Crystal & Symmetry & Case & Functional & Wire-grid polarizer extinction ratio at 193 nm [dB] & Wire-grid transmittance T at λ = 193 nm [%] \\
\hline
alpha-strontium metasilicate & C2/c & - & Meep, on r2SCAN with the gap of HSE06 & 0.0 & 96 \\
magnesium orthovanadate & Cmce & gap: G0W0, wavelength: 193, period: 100, width: 30, height: 150 & Meep, on r2SCAN with the gap of G0W0 from r2SCAN & 29.9 & 19 \\
CrNi6Ga & P4/mmm & - & Meep, on r2SCAN & 16.8 & 28 \\
mu-Nb6Fe7 & - & - & Meep, on r2SCAN & 14.3 & 32 \\